Q: What does r2SCAN+rVV10 give for the etch step *WCl2 + *Cl → WCl3(g) (the W is an adatom, and takes Cl from the terrace) on W(110) with a terrace Cl coverage of 0.9 nm⁻² (1.13 nm² surface cell) (remark: not checked against measurements; a higher saddle may lie on the way; the open-shell product is less sure)?
A: The overall barrier including desorption (largest rise from any state to a later one) is 6.78 eV.

Task: estimate the TASK result for interstitial O near the interface of SiO2 on the polar faces of GaN (6.2 Å into the amorphous SiO2 from interface 1, the Ga face, (0001), of GaN against SiO2, bonded to 1 O + 1 Si at charge +1, bonded to 1 Ga + 1 Si at charge -2) (remark: one site in one model; one charge is only metastable; its depth differs with its charge; the same calculation in HSE06 missed its lab check).
Answer: (+1/0) charge transition level above the VBM of GaN -0.20 eV

Q: What does RPBE give for Ni at the Ir(111)/TiN(111) coincidence interface with N-terminated TiN (interfacial solute density of one atom per 1.02 nm², 16:13 surface cells in coincidence at 13.9°, TiN side strained by 0.8% and 0.8%) (remark: not checked against measurements; an idealized interface, with no sites tried inside the TiN)?
A: The E_seg,min (from a bulk Ir substitutional site, negative if bound) is -0.60 eV.

Task: estimate the DFT (r2SCAN) result for a Ga atom (neighbours O at 1.86, 1.87, 1.99 and 2.04 Å; H at 1.67 Å; nearest metal Zn at 2.85 Å; 1.67 Å from the defect) at interstitial H (charge -1; as H on metal; nearest metals Ga at 1.7 Å, Zn at 1.7 Å, Ga at 2.4 Å, In at 2.9 Å and In at 2.9 Å) in amorphous In-Ga-Zn-O (In:Ga:Zn = 3:2:1) (remark: such values missed their lab check; a learned potential made the glass; usually not the lowest form at this charge; the sign means little, as η is near 1).
Answer: ⁷¹Ga NMR quadrupolar coupling parameter C_Q -23.1 MHz and EFG asymmetry parameter η 0.99

Task: estimate the r2SCAN+rVV10 result for the Ni_5 cluster on α-cristobalite SiO2(101) (2.4 OSiMe3/nm², 2.4 OH/nm²) (lowest-lying isomer found, unreacted with the support) (remark: this method missed its lab check; may include a change of the surface itself; an atom lies within the surface; rests on an intact structure that is metastable against reacting with the surface).
Answer: excess energy per atom relative to the bulk metal 2.21 eV, cohesive energy per atom of the adsorbed cluster, including its bonding to the surface, vs. free atoms (positive = bound) 2.64 eV and energy cost of dividing into two surface-bound clusters with 3 and 2 atoms 2.37 eV

Q: What does r2SCAN on rescaled PBEsol geometries give for a freestanding (100) thin film (t = 2.94 nm) of nickel (space group Fm-3m) (17-layer slab)?
A: The largest local magnetic moment on any atom is 0.81 μB, the lowest site magnetic moment (largest moment taken as positive) is 0.74 μB and the net magnetic moment per 17-atom cell (sum of atomic moments) is 12.76 μB.

Q: What does DFT (r2SCAN) give for a substitutional boron impurity at the carbon site adjacent to a substitutional sulfur impurity at the carbon site in 4H-carborundum (polytype 4H, defect charge +1, on two C sites with C–Si distances of 1.89 Å (×4) and 1.88–1.90 Å (×4), respectively) (remark: such values missed their lab check; the frozen core may make Si's shifts 10 to 20% too large)?
A: The Si 2p initial-state CLS (binding-energy scale, perfect-crystal reference) of one atom at a distance of 1.3 Å from the defect centre is 0.25 eV, the Si 2p binding-energy shift from the defect-free crystal in the initial-state approximation (average of 2 atoms 2.5 Å from the defect center) is -0.31 eV, the Si 2p binding-energy shift from the defect-free crystal in the initial-state approximation (average of 2 atoms 2.7 Å from the defect center) is 1.00 eV, the Si 2p initial-state CLS (binding-energy scale, perfect-crystal reference) of one atom at a distance of 3.3 Å from the defect centre is -0.34 eV, the Si 2p initial-state CLS (binding-energy scale, perfect-crystal reference) of one atom at a distance of 3.6 Å from the defect centre is 0.98 eV and the Si 2p initial-state CLS (binding-energy scale, perfect-crystal reference) of one atom at a distance of 4.5 Å from the defect centre is 0.18 eV.

Task: estimate the one-shot HSE06 on r2SCAN+rVV10 orbitals and geometries result for a free-standing HfO2 slab (parent phase: polar orthorhombic Pca21, orientation: (111), cation layers: 5) (polar axis: c, cell: 1x2 (90 Å²), adsorbates: OH⁻ (positive face) and H⁺ (negative face), pairs per cell: 3) (remark: not checked against measurements; sensitive to the arrangement of H; the k-mesh can miss a band edge).
Answer: EA (bulk band edge, positive polar face) 1.29 eV

Q: What does DFT-PBEsol give for a lone Mo adatom at a step of Al(100) whose edge runs along a close-packed row (remark: the same calculation in r2SCAN+rVV10 missed its lab check on metal adatoms; the adatom is metastable, as it's lower once it enters or rearranges the surface; functionals disagree on its spin)?
A: The E_ads(step foot) relative to the gas-phase atom (negative = exothermic) is -5.009 eV.

Q: What does hybrid DFT (HSE06) give for a substitutional selenium impurity at the oxygen site in beta-gallia (charge +3, spin 1/2, on the O site with 3 Ga at a mean 1.91 Å, about C1 symmetry, nucleus: O with 1 Se at 1.78 Å and 2 Ga at 1.96 to 2.21 Å, 1.78 Å from the atom with the most spin) (remark: this charge is never the stable one)?
A: The oxygen-17 hyperfine interaction tensor eigenvalue closest to zero is 2.46 MHz, the oxygen-17 hyperfine interaction tensor eigenvalue with the middle absolute value is 6.38 MHz, the ¹⁷O A-tensor eigenvalue of largest magnitude is -40.9 MHz and the core-polarization contribution to the ¹⁷O isotropic hyperfine coupling constant is 10.7 MHz.

Task: estimate the optB86b-vdW on r2SCAN geometries result for a substitutional nickel impurity at the iridium site in iridium monosilicide (space group Pnma) (Δμ_i ≤ 0 and vacancy E_f ≥ 0 as the only bounds on the rich limits, no limits from other compounds) (remark: not checked against measurements).
Answer: dissolution energy of Ni from bulk Ni (Ir-rich) 0.01 eV and dissolution energy of Ni from bulk Ni (Si-rich) -1.28 eV

Task: estimate the HISS result for O on N's site with added H near the interface of Si3N4 on the polar faces of GaN (at a depth of 1.4 Å in GaN, measured from interface 1 between its Ga face (0001) and Si3N4) (remark: one site in one model; its depth differs with its charge; not checked against measurements).
Answer: H BE w.r.t. isolated atom (Fermi level at GaN VB maximum, positive = bound) 4.87 eV and E_b vs. free H atom (E_F = E_v + E_g/2 in GaN, > 0 if bound) 2.84 eV

Task: estimate the hybrid DFT (HSE06) result for a substitutional calcium impurity at the indium site adjacent to an indium vacancy in indium(III) phosphide (in the lowest-energy configuration along its migration path) (remark: the pair may not be bound; a rival form or path lies close; the same calculation in r2SCAN missed its lab check).
Answer: trace of the relaxation volume tensor for q = -4, E_F at the VBM -5.5 Å3 and relaxation volume ΔV_rel of the -4 charge state, Fermi energy at the conduction band edge -62.3 Å3

Q: What does DFT (r2SCAN) give for an As vacancy near the pseudomorphic In0.5Al0.5As/In0.5Ga0.5As(001) interface (8.1 Å into the In0.5Al0.5As from interface 2, at a site bonded to 2 Al + 2 In, Fermi level at the VBM of In0.5Ga0.5As, against grey As) (remark: one site in one model; the defect moves or rebonds away from this site; not converged with the cell's size; not checked against measurements)?
A: The E_f (q = -3) is 5.76 eV.

Q: What does DFT (r2SCAN) give for the As_Si–C_Ni pair with C off-center in nickel monosilicide (space group Pnma) (MnP-type, 96-site supercell, r = 3.41 Å (lattice-site spacing 3.93 Å), sharing 1 host neighbour(s), C environment 4 Si, 1 Ni) (remark: not checked against measurements; may include binding to the vacancy beside C; the interaction reaches far, so further shells and periodic images may matter)?
A: The binding energy of the complex (positive if association is favoured) is 0.135 eV.

Q: What does DFT-PBEsol give for rock salt Al0.75Sc0.25N with Zn on 8.33% of the cation sites and Ti on 8.33% of the cation sites (stress-free, one quasi-random Al28Sc12Ti4Zn4N48 cell) (remark: not checked against measurements)?
A: The unit-cell dimension a is 4.206 angstrom.

Task: estimate the DFT (r2SCAN) result for sulfur on the zinc site in zinc-blende ZnS (space group F-43m) (charge +2, Cs symmetry, local vibrational mode: the highest of 3 found about its light atoms, mainly a stretch of S-S) (remark: the structure may be metastable in r2SCAN; the ground state's spin is unsure; the defect has a further local mode, which wasn't calculated).
Answer: modal KE fraction (S neighbor, 1.98 Å from defect S) 0.49, proportion of the vibrational mode's kinetic energy localised on the sulfur of the defect 0.49 and angular deviation from ⟨100⟩ of the motion of the sulfur atom in the defect 6 deg

Task: estimate the DFT (r2SCAN) result for interstitial O near the interface of amorphous HfO2 on amorphous In2O3 (1.1 Å into the amorphous In2O3 from interface 2, bonded to 2 In + 1 O at charge +2, bonded to 1 Hf + 3 In at charge -2) (remark: one site in one model; the glass itself may hold the carrier; includes a wider rearrangement of the stack; the defect moves or rebonds away from this site; not converged with the cell's size; its depth differs with its charge; the same calculation in HSE06 missed its lab check).
Answer: (+2/0) charge transition level above the VBM of amorphous In2O3 0.81 eV

Task: estimate the DFT (r2SCAN) result for an In atom (neighbours O at 2.11, 2.19, 2.24, 2.39 and 2.45 Å; H at 1.77 Å; nearest metal In at 3.30 Å; 1.77 Å from the defect) at an O vacancy holding two H (charge 0; as two H on metals; the missing O was bonded to 2 In and 1 Zn; nearest metals Zn at 1.9 Å, In at 2.2 Å, In at 2.4 Å, Zn at 3.2 Å and In at 3.4 Å) in non-crystalline In-Zn oxide of metal composition In:Zn = 5:1 (remark: such values missed their lab check, which had only other elements; a learned potential made the glass; the structure isn't a minimum in HSE06).
Answer: quadrupole coupling constant C_Q of ¹¹⁵In -397 MHz and EFG asymmetry parameter η 0.15

Q: What does rev-vdW-DF2 give for MoBr4* dissociation to MoBr3* + Br* on Si/Mo(110) with 10.7 Si atoms/nm² (surface cell area 1.12 nm²) (remark: this method missed its lab check on clean surfaces' barriers; no saddle was found on the path)?
A: The maximum energy along the proposed reaction path, relative to the adsorbed reactant is 0.11 eV and the highest energy on the proposed pathway, relative to the vapour-phase reactant is -2.45 eV.

Task: estimate the PBEsol on HSE06 geometries result for N on O's site next to interstitial H in cubic Y2O3 (space group Ia-3) (charge +1, spin 1/2, about C1 symmetry, nucleus: Y with 5 O at 2.19 to 2.34 Å, 1 N at 2.40 Å and 1 H at 2.66 Å, 2.4 Å from the atom with the most spin) (remark: this charge is never the stable one; the isotropic part lacks core polarization).
Answer: A_iso(⁸⁹Y) 5.26 MHz and anisotropic ⁸⁹Y hyperfine parameter b (A∥ = a + 2b) -0.75 MHz

Task: estimate the harmonic transition-state theory on RPBE//rev-vdW-DF2 result for the reaction Ru(C2H5)Cp(CO)2* → Ru(C2H5)Cp(CO)* + CO* on Ru(10-15) precovered with 11.8 H per nm² (surface cell area 1.69 nm²) (remark: the saddle has no imaginary mode on a rigid slab; may be too fast, as any rise to the separated fragments isn't counted).
Answer: log10 of the probability of reaction per impinging gas molecule at 300 °C, provided the layer does not block it -14.6

Task: estimate the HISS result for N on O's site in α-quartz GeO2 (space group P3121) (net spin 1 μB at charge +2 and 2 μB at charge +1, in a metastable form at charge +1) (remark: it has rearranged away from the named sites; the same atoms are lower as another defect; a lower electronic state was found; such barriers missed their lab check, and real ones can be far lower).
Answer: Marcus electron-capture barrier, q = +2 0.22 eV, E_b,p (classical, CC diagram, q = +1 before capture) 0.46 eV and nonradiative hole capture barrier in the Marcus approximation, charge state +1 before capture 0.14 eV

Q: What does HSE06 (relaxed in HSE06) give for H interstitial in amorphous In-Mg-O (In:Mg = 5:1) (remark: a learned potential made the glass; not checked against measurements; in r2SCAN it would probably ionise first at some sites)?
A: The σ(E_a,min) over sites for a single metal-to-metal H hop, q = -1 is 0.47 eV.

Task: estimate the LC-ωPBE-D3(BJ)/SMD//B3LYP-D4 result for HF2⁻(aq) with NH4⁺(aq) cleaving the Si-Si bond of Si(OH)-Si at a corner of a ten-atom silicon cluster capped with H modelling a (111) surface (with 3 extra water molecules treated explicitly, 1 mol L⁻¹ preassembled etchant, via an associative pathway) (remark: this method missed its lab check; the change with temperature is unreliable).
Answer: base-10 logarithm of the per-bond Eyring rate in s⁻¹ at 80 °C and a pre-associated etchant concentration of 1 mol L⁻¹ -2.8

Q: What does DD-RSH-CAM give for iron in an interstitial position in CuAu-I GaAlAs2 (alloy with ordered site occupancies)?
A: The nearest-neighbour distance d_NN of Fe (neighbour: As), charge +2 is 2.49 angstrom, the nearest-neighbour distance d_NN of Fe (neighbour: Ga), charge +1 is 2.56 angstrom and the nearest-neighbour distance d_NN of Fe (neighbour: Ga), charge 0 is 2.56 angstrom.

Q: What does r2SCAN+rVV10 give for WS2 (6 layers) in stacking configuration AbA→BcB→CaC→AbA→CaC→BcB (atomic planes listed from the bottom, A/B/C for anions and a/b/c for cations) (remark: not checked against measurements)?
A: The mean electrostatic potential at the atomic positions in layer 5 referenced to that in layer 4 (bottom layer counted first) is 54.4 mV, the number of electrons transferred per unit area from layer 4 to layer 5 above it is -1.72 ×10¹² cm⁻², the mean electrostatic potential at the atomic positions in layer 6 referenced to that in layer 5 (bottom layer counted first) is 46.5 mV and the number of electrons transferred per unit area from layer 5 to layer 6 above it is -1.64 ×10¹² cm⁻².

Q: What does DFT (r2SCAN) give for one additional C atom incorporated in an amorphous Ru37Ta37N26 matrix (in one cell, at the most stable site, with nearby atoms Ru 2.04, Ta 2.15, Ru 2.17, Ta 2.18, Ta 2.20, Ta 2.29 Å away) (remark: a learned potential made the glass)?
A: The QTAIM charge on C is -1.49 e, the rough estimate of the partial volume of carbon is 4.4 Å3 and the maximum atomic displacement in the host (occurring for Ta) is 0.16 angstrom.

Q: What does ωB97X-D3(BJ) give for the abstraction reaction GeCl4 + GeH3 → GeCl3 + GeH3Cl in the gas phase?
A: The Ge–Cl internuclear separation for the new bond in the second-listed product is 2.15 angstrom, the Mayer bond order of the new Ge-Cl bond in the second product is 1.01 and the Ge Hirshfeld charge (product 2) is 0.33 e.

Q: What does ωB97M-V/SMD//B3LYP-D4 give for the aqueous cleavage of the Si-O bond of Si(OH)2F-OH by F⁻ with NH4⁺ (with 3 extra water molecules treated explicitly, 1 mol L⁻¹ preassembled etchant, via an associative pathway) (remark: this method missed its lab check)?
A: The gas-phase ΔE_el part of the activation Gibbs energy at 25 °C is 34.8 kJ mol⁻¹, the solvation part of ΔG_act (continuum model, T = 25 °C) is 29.1 kJ mol⁻¹, the vibrational zero-point term in the activation Gibbs energy at T = 25 °C is -12.1 kJ mol⁻¹, the ΔH‡_thermal (25 °C, excl. ZPE) is 1.1 kJ mol⁻¹ and the -TΔS term in the Gibbs free energy barrier at 25 °C is -2.8 kJ mol⁻¹.

Task: estimate the ωB97M-V/C-PCM//B3LYP-D4 result for the aqueous cleavage of the Ge-Ge bond of GeH3-GeH3 (a cluster model of germanium) by water (helped by NH3) (direct mechanism with no adduct intermediate, 3 additional explicit waters, etchant concentration 1 mol/L) (remark: this method missed its lab check; the change with temperature is unreliable; ωB97M-V's barriers for Ge and SiGe are far above those from measured etch rates).
Answer: base-10 logarithm of the per-bond Eyring rate in s⁻¹ at 80 °C and an etchant concentration of 1 mol L⁻¹ -9.2

Task: estimate the r2SCAN+rVV10 result for the band of the antisymmetric La-O stretch of O bonded to three La and Mo (mixed with the La-O stretch of O bonded to La and Mo; 2 modes per cell) at the reacting site after the step MoO2Cl2 → MoO2Cl* + Cl* on uncovered hexagonal La2O3(0001) (cell area 1.2 nm²) (remark: such values missed their lab check in r2SCAN+rVV10; the product may have lower forms; less sure, as it couples to atoms that were held).
Answer: lower end of the band's harmonic frequency range 486 cm⁻¹ and harmonic wavenumber of the highest mode in the band 493 cm⁻¹